DFT results

Calculations on iridium oxide in P4₂/mnm (rutile-type lattice, shear plane (110), shear direction [001], with relaxation of all other stresses) with r²SCAN yield a strain normal to the plane (at 1.4% shear strain) of 0.0 %, a strain normal to the plane (at 3.5% shear strain) of 0.0 %, a strain normal to the plane (at 7% shear strain) of 0.1 %, a strain normal to the plane (at 10.5% shear strain) of 0.2 %, a strain normal to the plane (at 14% shear strain) of 0.3 % and a strain normal to the plane (at 17.5% shear strain) of 0.6 %.